compound & system & functional & remark & result \\
\hline
single gas-phase pair of neutral In and Sb atoms & Sb → In (at rest), vs. E_lab, classical scattering on the repulsive part of V(r), lowest state found & scalar-relativistic r2SCAN & not checked against measurements & S_n(E = 206 eV) 560 eV Å²; S_n(E = 618 eV) 1110 eV Å²; S_n(E = 2060 eV) 2110 eV Å²; S_n(E = 6181 eV) 3420 eV Å² \\
the reaction cyclo[C(C)CHCHCHCH]* + O* → cyclo[C(C)CCHCHCH]* + OH* on Rh(111) & - & rev-vdW-DF2 & this method missed its lab check & E_act vs. separately adsorbed reactants 1.73 eV \\
amorphous mixed oxide of indium, gallium and zinc in the atomic proportions 10:1:1 & In atom (bonded to 5 O; 2.71 Å from the defect) at interstitial H (charge -1; as a hydroxyl; nearest metals In at 2.6 Å, In at 2.7 Å, In at 2.7 Å, In at 2.8 Å and In at 2.9 Å) & LAK on r2SCAN geometries & such values missed their lab check, which had only other elements; a learned potential made the glass; it may ionize in a larger cell; metals trap two of the electrons, and in HSE06 such forms are almost never as stable as charge +1 & C_Q (e²qQ/h) of ¹¹⁵In -321 MHz \\
single gas-phase pair of neutral C and Ne atoms & lowest electronic state found, relative to the separated-atom limit & scalar-relativistic ωB97M-V & not checked against measurements & energy relative to the separated atoms at R = 0.7 Å 53.80 eV; energy relative to the separated atoms at R = 0.8 Å 30.91 eV; energy relative to the separated atoms at R = 0.9 Å 18.41 eV; energy relative to the separated atoms at R = 1 Å 11.44 eV; energy relative to the separated atoms at R = 1.1 Å 7.435 eV; energy relative to the separated atoms at R = 1.2 Å 5.022 eV \\